According to HSE06, a 2D sheet of Al2MgH8 (+1.5% in-plane biaxial strain) has an ionization potential of 8.67 eV.

According to PET-OMat-S (machine-learned potential), W2SeTe3 (space group P-3m1) (remark: doubtful: it includes the strain energy of another functional's geometry) has an energy relative to the P3m1 ordering with 7% unlike pairs of -0.223 meV/atom.

According to PBE, Bi4Pd4SrBa (space group C2/m) has a heat of formation of -0.61 eV atom⁻¹.

At the PBEsol level, Li4GeCO6 (space group C2) (at 12 GPa) shows a conduction-band effective mass of 1.47 m0.